Computed values

[DFT (r2SCAN)] TaAl3 (space group I4/mmm), D022 structure, in tension along [111], other stresses relaxed (remark: past the first instability in r2SCAN): Ta-Al bond length (most elongated bond of this type) under a tensile strain of 15% = 3.204 Å, Ta-Al bond length (most elongated bond of this type) under a tensile strain of 17.5% = 3.261 Å, Ta-Al bond length (most elongated bond of this type) under a tensile strain of 20% = 3.318 Å, Ta-Al bond length (most elongated bond of this type) under a tensile strain of 22.5% = 3.375 Å, Ta-Al bond length (most elongated bond of this type) under a tensile strain of 25% = 3.433 Å, Ta-Al bond length (most elongated bond of this type) under a tensile strain of 27.5% = 3.491 Å